First-principles data

* Si(110) surface with all other sites capped by H, band of the bend of SiH bonded to Ge and two Si (2 modes per cell) at the reacting site after the step SiH2Cl2(g) → SiH2Cl* + Cl* (at two bonded surface atoms (bare Si and bare Ge)), slab model with a cell area of 1.3 nm²: PBEsol (remark: not checked against measurements; the product may have lower forms) absolute IR intensity A per cell (E-field perpendicular to the surface) 1.5 km/mol
* α-cristobalite SiO2(101) with 4.9 single silanols per nm², band of the skeletal bend at CH bonded to two C (mixed with the C-C stretch of CH bonded to two C; skeletal bend at C bonded to two C and Si; the higher in wavenumber of 2 such; one mode per cell) at the reacting site after the step O-H* + SiPh(OMe)3 → O-SiPh(OMe)2* + MeOH, 1.6 nm² cell: r²SCAN+rVV10 (remark: not checked against measurements; the product may have lower forms) absolute IR intensity A per cell (E-field perpendicular to the surface) 0.4 km/mol
* hydroxylated monoclinic HfO2(-111) slab carrying 2.3 bridging and 2.3 terminal OH groups per square nanometer, band of the C-H stretch of CH bonded to two C and Ru (5 modes per cell) at the reacting site after the step O-H* + RuCp2 → O-Ru(C5H5)* + CpH, slab model with a cell area of 1.3 nm²: PBEsol (remark: not checked against measurements; the product may have lower forms) absolute IR intensity A per cell (E-field perpendicular to the surface) 6.2 km/mol
* β-Si3N4(0001) with 6.0 NH2 and 6.0 NH per nm², band of the rock of NH2 bonded to Si (mixed with the Si-N stretch of NH2 bonded to Si; motion of the slab's own bonds; the lower in wavenumber of 2 such; one mode per cell) at the reacting site after the step N-H* + N-Hf(NH2)3* → (N)2Hf(NH2)2* + NH3 (earlier: HfCl4 binds at N-H and loses Cl as HCl, then NH3 replaces the grafted group's Cl with NH2, releasing HCl (three times)), 1.5 nm² cell: PBEsol (remark: not checked against measurements; the product may have lower forms; less sure, as it couples to atoms that were held) absolute IR intensity A per cell (E-field perpendicular to the surface) 24 km/mol